- rhombohedral Ga₆AlP₃As₄ (R3m), +2% biaxial strain in the (0001) plane, other dimensions held: PBEsol electron effective mass 0.07 electron masses
- BaSr2P2O8 (R-3m), +3% biaxial strain in the (0001) plane: RPBE electron effective mass 0.43 electron masses
- HfZrO4 (P-4m2), +3% uniaxial strain along [110]: PBEsol electron effective mass 0.80 electron masses
- monoclinic SiGe₅N₈ (Pm), +1.5% uniaxial strain along [001]: mBJ electron effective mass 0.33 electron masses
- In5Sc3N8 (Cmm2): PBEsol electron effective mass 0.20 electron masses
- tetragonal LaNbO₄ (P-4m2): LDA (remark: doubtful) electron effective mass 0.65 electron masses
- WMo3S4Te4 (Pm), -1.5% biaxial strain in the (001) plane: MS2 (remark: doubtful) electron effective mass 0.57 electron masses
- BiCl₃, atomically thin sheet, +1.6% uniaxial strain in its plane, at right angles to a shortest lattice vector, other dimensions held: LDA electron effective mass 0.72 electron masses